DD-PBE0 on HSE06 geometries predicts that La on Zr's site next to Ti on Zr's site in monoclinic ZrO2 (P21/c) (charge 0, spin 1/2, about C1 symmetry, nucleus: Zr with 7 O at 2.01 to 2.35 Å, 2.16 Å from the atom with the most spin) (remark: a lower, rearranged state exists; the isotropic part is numerically unsure by about 3 MHz; the isotropic part lacks core polarization) has a ⁹¹Zr isotropic hyperfine coupling constant of 6.85 MHz.